DFT results

Task: estimate the r²SCAN+D3 result for Bi2TeS2 [R-3m].
Answer: average transverse effective charge of bismuth 5.54 e, maximum principal refractive index n_max 4.29 and wavenumber of the softest optical phonon 44 1/cm